First-principles data

antipolar orthorhombic (Pbca) HfO2 with Ca on 6.25% of the cation sites and compensating vacancies on 3.12% of the O sites, clamped to the polar phase's (111) plane at -2% biaxial strain, in its own lowest orientation, one quasi-random Hf30Ca2O62 cell
functional: r2SCAN+rVV10
mean Ca charge state from Bader partitioning, positive for electron loss: 1.59 e
mean Hf charge state from Bader partitioning, positive for electron loss: 2.72 e
mean O charge state from Bader partitioning, positive for electron loss: -1.36 e